1. TlAgMnCl4 (P21/m): r2SCAN+U+rVV10 electron effective mass 0.56 mₑ
2. C24H38N4NiO4P2S4 (P-1, #2): r2SCAN+rVV10 electron effective mass 8.50 mₑ
3. C8H7N3O3S (P-1): r2SCAN+rVV10 electron effective mass 6.30 mₑ
4. HgFeO3 (P2_1/m, #11): r2SCAN+U+rVV10 electron effective mass 0.47 mₑ
5. FeCr2SeS3 (Imm2, #44): r2SCAN electron effective mass 3.60 mₑ
6. MnGeI4 (C2/m): r2SCAN+U+rVV10 electron effective mass 0.43 mₑ
7. YTeAt (Pmmn, #59): r2SCAN+rVV10 electron effective mass 0.74 mₑ
8. Rb2KTbF6 (P2_1/c, #14): r2SCAN electron effective mass 0.54 mₑ
9. Fr2ZrTe3O12 (R-3m, #166): r2SCAN electron effective mass 0.49 mₑ
10. RbScVCl6 (P-31c, #163): r2SCAN+U+rVV10 electron effective mass 28.00 mₑ
11. P4ON6 (Pnnm): r2SCAN electron effective mass 0.67 mₑ
12. MgPaI6 (C2/m, #12): r2SCAN+rVV10 electron effective mass 9.70 mₑ
13. Rb4PbO4 (P-1, #2): r2SCAN electron effective mass 0.54 mₑ
14. Gd(IO3)3 (gadolinium iodate) (P2_1/c, #14): r2SCAN electron effective mass 3.80 mₑ
15. LaTa7O19 (P-6c2): r2SCAN electron effective mass 2.10 mₑ
16. Ba2Hf3O8 (C2/m, #12): r2SCAN electron effective mass 0.87 mₑ
17. CsRbSiO3 (C2/m, #12): r2SCAN electron effective mass 0.42 mₑ
18. Sr4Nb2O9 (P-1, #2): r2SCAN electron effective mass 1.40 mₑ
19. Pr2MgIrO6 (P2_1/c, #14): r2SCAN electron effective mass 2.80 mₑ
20. K3Sr2US6 (C2/m, #12): r2SCAN+rVV10 electron effective mass 7.20 mₑ
21. Li2(OH)Cl (lithium hydroxide chloride) (Pnma, #62): r2SCAN electron effective mass 0.59 mₑ
22. GaTiF5 (C2/c): r2SCAN+U electron effective mass 7.50 mₑ
23. Rb2Ga2Sb2Se (C2/m, #12): r2SCAN+rVV10 electron effective mass 0.26 mₑ
24. Nd3Sb5O12 (I-43m, #217): r2SCAN electron effective mass 4.30 mₑ